Calculated properties

## Zn2Pd3Hf (P-3m1)
r²SCAN results
unscreened Drude plasma frequency ħω_p: 4.61 eV
minimum Drude plasma frequency over polarization directions: 3.76 eV
lowest plasmon frequency: 12.93 eV
quasi-static Q_LSPR (−ε1/ε2) at 633 nm: 0.51
opaque-surface solar absorptance α_sol: 38 %
luminous transmittance of a 10 nm thick film: 44 %

## V5Ru2Rh (I4/mmm)
r²SCAN results
unscreened Drude plasma frequency ħω_p: 4.26 eV
lowest plasmon frequency: 10.55 eV
opaque-surface solar absorptance α_sol: 36 %
luminous transmittance of a 10 nm thick film: 12 %
hyperbolic bandwidth: 0.00 eV
average interband contribution to Im(ε) in the 800–2500 nm range: 53

## Al8Rh2Co (Immm)
r²SCAN results
unscreened Drude plasma frequency ħω_p: 3.71 eV
minimum Drude plasma frequency over polarization directions: 3.20 eV
lowest plasmon frequency: 17.79 eV
opaque-surface solar absorptance α_sol: 46 %
luminous transmittance of a 10 nm thick film: 24 %
hyperbolic bandwidth: 0.00 eV

## GaPt2Sc (I4/mmm)
r²SCAN results
unscreened Drude plasma frequency ħω_p: 2.52 eV
minimum Drude plasma frequency over polarization directions: 2.16 eV
lowest plasmon frequency: 13.77 eV
quasi-static Q_LSPR (−ε1/ε2) at 633 nm: 0.06
opaque-surface solar absorptance α_sol: 40 %
luminous transmittance of a 10 nm thick film: 23 %

## Pt4IrRh4 (I4/mmm)
r²SCAN results
unscreened Drude plasma frequency ħω_p: 7.39 eV
quasi-static Q_LSPR (−ε1/ε2) at 633 nm: 1.1
opaque-surface solar absorptance α_sol: 18 %
luminous transmittance of a 10 nm thick film: 12 %
hyperbolic bandwidth: 0.00 eV
average interband contribution to Im(ε) in the 800–2500 nm range: 62

## Bi4Ti3Ca (Fmmm)
r²SCAN results
unscreened Drude plasma frequency ħω_p: 2.40 eV
minimum Drude plasma frequency over polarization directions: 0.57 eV
lowest plasmon frequency: 15.87 eV
opaque-surface solar absorptance α_sol: 47 %
luminous transmittance of a 10 nm thick film: 26 %
hyperbolic bandwidth: 0.03 eV

## Ti5HfN5 (C2/m)
r²SCAN results
unscreened Drude plasma frequency ħω_p: 3.69 eV
minimum Drude plasma frequency over polarization directions: 3.02 eV
quasi-static Q_LSPR (−ε1/ε2) at 633 nm: 0.57
opaque-surface solar absorptance α_sol: 36 %
luminous transmittance of a 10 nm thick film: 29 %
average interband contribution to Im(ε) in the 800–2500 nm range: 42

## BaCaAg3 (Cmcm)
r²SCAN results
unscreened Drude plasma frequency ħω_p: 3.93 eV
minimum Drude plasma frequency over polarization directions: 3.46 eV
lowest plasmon frequency: 7.91 eV
quasi-static Q_LSPR (−ε1/ε2) at 633 nm: 0.96
opaque-surface solar absorptance α_sol: 35 %
luminous transmittance of a 10 nm thick film: 45 %

## PrAu3Al7 (R-3c)
r²SCAN results
unscreened Drude plasma frequency ħω_p: 3.61 eV
minimum Drude plasma frequency over polarization directions: 2.33 eV
lowest plasmon frequency: 15.01 eV
opaque-surface solar absorptance α_sol: 42 %
luminous transmittance of a 10 nm thick film: 15 %
hyperbolic bandwidth: 0.00 eV

## Ga2Nb5Ge (I4/mcm)
r²SCAN results
unscreened Drude plasma frequency ħω_p: 3.23 eV
minimum Drude plasma frequency over polarization directions: 2.95 eV
lowest plasmon frequency: 19.45 eV
opaque-surface solar absorptance α_sol: 45 %
luminous transmittance of a 10 nm thick film: 22 %
hyperbolic bandwidth: 0.00 eV

## Sc2RhPt (P4/mmm)
r²SCAN results
unscreened Drude plasma frequency ħω_p: 6.38 eV
minimum Drude plasma frequency over polarization directions: 5.76 eV
lowest plasmon frequency: 11.57 eV
quasi-static Q_LSPR (−ε1/ε2) at 633 nm: 0.81
opaque-surface solar absorptance α_sol: 37 %
luminous transmittance of a 10 nm thick film: 54 %

## CoAl2 (P4/mmm)
r²SCAN results
unscreened Drude plasma frequency ħω_p: 5.90 eV
minimum Drude plasma frequency over polarization directions: 4.70 eV
lowest plasmon frequency: 17.30 eV
opaque-surface solar absorptance α_sol: 48 %
luminous transmittance of a 10 nm thick film: 52 %
hyperbolic bandwidth: 0.08 eV

## PtRh4La2As3 (P-4m2)
r²SCAN results
unscreened Drude plasma frequency ħω_p: 3.40 eV
minimum Drude plasma frequency over polarization directions: 2.62 eV
lowest plasmon frequency: 14.14 eV
opaque-surface solar absorptance α_sol: 45 %
luminous transmittance of a 10 nm thick film: 27 %
hyperbolic bandwidth: 0.00 eV

## Sn3SbAs2 (Fmm2)
r²SCAN+rVV10 results
unscreened Drude plasma frequency ħω_p: 6.52 eV
minimum Drude plasma frequency over polarization directions: 2.77 eV
lowest plasmon frequency: 15.38 eV
opaque-surface solar absorptance α_sol: 35 %
luminous transmittance of a 10 nm thick film: 13 %
hyperbolic bandwidth: 0.44 eV

## YLaSi (P4/nmm)
r²SCAN results
unscreened Drude plasma frequency ħω_p: 2.38 eV
lowest plasmon frequency: 13.08 eV
opaque-surface solar absorptance α_sol: 54 %
luminous transmittance of a 10 nm thick film: 23 %
hyperbolic bandwidth: 0.00 eV
average interband contribution to Im(ε) in the 800–2500 nm range: 17

## AlInPd4La2 (P-3m1)
r²SCAN results
unscreened Drude plasma frequency ħω_p: 4.74 eV
minimum Drude plasma frequency over polarization directions: 3.30 eV
lowest plasmon frequency: 11.75 eV
quasi-static Q_LSPR (−ε1/ε2) at 633 nm: 0.43
opaque-surface solar absorptance α_sol: 40 %
luminous transmittance of a 10 nm thick film: 48 %

## SnGaMg2La (I4mm)
r²SCAN results
unscreened Drude plasma frequency ħω_p: 3.72 eV
minimum Drude plasma frequency over polarization directions: 3.18 eV
lowest plasmon frequency: 12.50 eV
quasi-static Q_LSPR (−ε1/ε2) at 633 nm: 0.00
opaque-surface solar absorptance α_sol: 44 %
luminous transmittance of a 10 nm thick film: 25 %

## Zr (R-3m)
r²SCAN results
unscreened Drude plasma frequency ħω_p: 4.36 eV
minimum Drude plasma frequency over polarization directions: 3.95 eV
lowest plasmon frequency: 9.41 eV
quasi-static Q_LSPR (−ε1/ε2) at 633 nm: 0.09
opaque-surface solar absorptance α_sol: 36 %
luminous transmittance of a 10 nm thick film: 19 %

## AgNiSc2 (P4/mmm)
r²SCAN results
unscreened Drude plasma frequency ħω_p: 5.58 eV
lowest plasmon frequency: 11.80 eV
quasi-static Q_LSPR (−ε1/ε2) at 633 nm: 0.21
opaque-surface solar absorptance α_sol: 41 %
luminous transmittance of a 10 nm thick film: 50 %
hyperbolic bandwidth: 0.00 eV

## ZnPt2Mg8 (Immm)
r²SCAN results
unscreened Drude plasma frequency ħω_p: 5.50 eV
minimum Drude plasma frequency over polarization directions: 4.71 eV
lowest plasmon frequency: 12.21 eV
quasi-static Q_LSPR (−ε1/ε2) at 633 nm: 0.67
opaque-surface solar absorptance α_sol: 26 %
luminous transmittance of a 10 nm thick film: 23 %

## NiTi3O (Cmcm)
r²SCAN results
unscreened Drude plasma frequency ħω_p: 3.09 eV
minimum Drude plasma frequency over polarization directions: 2.76 eV
lowest plasmon frequency: 15.51 eV
quasi-static Q_LSPR (−ε1/ε2) at 633 nm: 0.13
opaque-surface solar absorptance α_sol: 43 %
luminous transmittance of a 10 nm thick film: 25 %

## Sr2Au4ZnGe3 (P-4m2)
r²SCAN results
unscreened Drude plasma frequency ħω_p: 4.86 eV
minimum Drude plasma frequency over polarization directions: 4.23 eV
lowest plasmon frequency: 12.63 eV
opaque-surface solar absorptance α_sol: 39 %
luminous transmittance of a 10 nm thick film: 25 %
hyperbolic bandwidth: 0.00 eV

## Au5Cu6Ge (Immm)
r²SCAN results
unscreened Drude plasma frequency ħω_p: 6.38 eV
minimum Drude plasma frequency over polarization directions: 5.62 eV
quasi-static Q_LSPR (−ε1/ε2) at 633 nm: 1.4
opaque-surface solar absorptance α_sol: 23 %
luminous transmittance of a 10 nm thick film: 35 %
hyperbolic bandwidth: 0.00 eV

## ZnCoZr3 (C2/m)
r²SCAN results
unscreened Drude plasma frequency ħω_p: 2.51 eV
minimum Drude plasma frequency over polarization directions: 2.04 eV
lowest plasmon frequency: 15.59 eV
quasi-static Q_LSPR (−ε1/ε2) at 633 nm: 0.27
opaque-surface solar absorptance α_sol: 38 %
luminous transmittance of a 10 nm thick film: 22 %

## Cu2Pd7Sr3 (R-3m)
r²SCAN results
unscreened Drude plasma frequency ħω_p: 3.01 eV
minimum Drude plasma frequency over polarization directions: 2.49 eV
lowest plasmon frequency: 8.06 eV
quasi-static Q_LSPR (−ε1/ε2) at 633 nm: 0.14
opaque-surface solar absorptance α_sol: 43 %
luminous transmittance of a 10 nm thick film: 24 %

## body-centered cubic Mg
r²SCAN results
unscreened Drude plasma frequency ħω_p: 8.26 eV
lowest plasmon frequency: 10.90 eV
quasi-static Q_LSPR (−ε1/ε2) at 633 nm: 4.1
opaque-surface solar absorptance α_sol: 9 %
luminous transmittance of a 10 nm thick film: 26 %
average interband contribution to Im(ε) in the 800–2500 nm range: 59

## La5PtSe4 (I4/mmm)
r²SCAN+rVV10 results
unscreened Drude plasma frequency ħω_p: 3.11 eV
minimum Drude plasma frequency over polarization directions: 2.43 eV
lowest plasmon frequency: 11.57 eV
quasi-static Q_LSPR (−ε1/ε2) at 633 nm: 0.11
opaque-surface solar absorptance α_sol: 51 %
luminous transmittance of a 10 nm thick film: 70 %

## GaCo2Sr (P63/mmc)
r²SCAN results
unscreened Drude plasma frequency ħω_p: 4.43 eV
minimum Drude plasma frequency over polarization directions: 0.76 eV
lowest plasmon frequency: 5.82 eV
quasi-static Q_LSPR (−ε1/ε2) at 633 nm: 0.20
opaque-surface solar absorptance α_sol: 45 %
luminous transmittance of a 10 nm thick film: 36 %

## AlAg6Mg8 (R-3)
r²SCAN results
unscreened Drude plasma frequency ħω_p: 5.38 eV
minimum Drude plasma frequency over polarization directions: 5.03 eV
lowest plasmon frequency: 8.86 eV
quasi-static Q_LSPR (−ε1/ε2) at 633 nm: 0.99
opaque-surface solar absorptance α_sol: 26 %
luminous transmittance of a 10 nm thick film: 32 %

## Sn3Pd4Si (Pm)
r²SCAN results
unscreened Drude plasma frequency ħω_p: 5.04 eV
minimum Drude plasma frequency over polarization directions: 4.61 eV
lowest plasmon frequency: 15.49 eV
quasi-static Q_LSPR (−ε1/ε2) at 633 nm: 0.06
opaque-surface solar absorptance α_sol: 39 %
luminous transmittance of a 10 nm thick film: 20 %

## Cu4RbS3 (P4/mmm)
r²SCAN results
unscreened Drude plasma frequency ħω_p: 2.13 eV
minimum Drude plasma frequency over polarization directions: 0.96 eV
lowest plasmon frequency: 0.97 eV
photon-energy span of the clear window above the plasmon: 0.25 eV
opaque-surface solar absorptance α_sol: 77 %
luminous transmittance of a 10 nm thick film: 75 %

## Mo2WNb (Immm)
r²SCAN results
unscreened Drude plasma frequency ħω_p: 7.33 eV
minimum Drude plasma frequency over polarization directions: 6.81 eV
lowest plasmon frequency: 10.98 eV
quasi-static Q_LSPR (−ε1/ε2) at 633 nm: 0.07
opaque-surface solar absorptance α_sol: 34 %
luminous transmittance of a 10 nm thick film: 15 %